Compound & Symmetry & Theory & Result \\
\hline
BaCaSnSb$_2$ & No. 36 & r2SCAN+rVV10 & electron effective mass along [100] 0.23 m0; electron effective mass along [010] 0.63 m0; conduction-band effective mass along c 0.87 m0 \\
MgAu$_6$Ge & No. 123 & r2SCAN & Re ε$_r$ at 633 nm wavelength -14; ε″(633 nm) 15 \\